Simulation summary

1. CSSiSn, two-dimensional (2D) nanosheet, bilayer, parallel stacking, Sn over S: PBE+D3(BJ) (remark: doubtful) ionization potential 3.57 eV
2. O$_{3}$PV, two-dimensional (2D) nanosheet, two monolayers stacked with a 180° twist, oxygen above oxygen: PBE (remark: doubtful: the run may have ended in a false, metastable or unconverged electronic or spin state) largest spin moment on one atom 1.157 μB
3. Mg2Pt2TlHgSi2 in P3m1, 1 + 1 superlattice: PET-OMAD-S (machine-learned potential) energy of formation -0.38 eV per atom
4. ordered In$_{0.5}$Ga$_{0.5}$O, two-dimensional (2D) nanosheet: PBE theoretical smallest direct gap 1.561 eV